Simulation summary

InAlSe2Te (Cm), sheet, 1 layer / DFT (LDA) (remark: doubtful: it includes the strain energy of another functional's geometry) / ΔEf: -0.46 eV per atom
cubic Rb₃Bi / PET-MAD-S 1.6 (machine-learned potential) / ΔEf: -0.47 eV per atom
CoIrNi₂Si₄ (P2₁/m, no. 11) / DFT-PBE / ΔEf: -0.56 eV per atom
W2TaMoSe8, sheet / DFT-PBEsol / ΔEf: -0.65 eV per atom
KAgIn₂Se₂ (P3̄m1, no. 164) / SevenNet-0 (machine-learned potential) / ΔEf: -0.57 eV per atom
BaSrSi4 (I-4m2) / DFT-PBEsol / ΔEf: -0.41 eV per atom
Al₂Ga₄P₃As₃ (Cm, no. 8) / SevenNet-0 (machine-learned potential) / ΔEf: -0.45 eV per atom
InAlP₂ (R3m, no. 160) / DFT-PBE (remark: doubtful: it includes the strain energy of another functional's geometry) / ΔEf: -0.40 eV per atom
Al₃PSb₂ (Imm2, no. 44) / DFT-PBEsol / ΔEf: -0.23 eV per atom
rock-salt ScN (Fm-3m) / PET-OMAD-S (machine-learned potential) / ΔEf: -2.11 eV per atom; vs expt.: formation enthalpy = -313.8 kJ/mol (cubic, 298 K)
GeBiInTe₄ (R3m, no. 160) / rev-vdW-DF2 / ΔEf: -0.18 eV per atom
BaCuInH6 (F-43m) / DFT-PBEsol / ΔEf: -0.08 eV per atom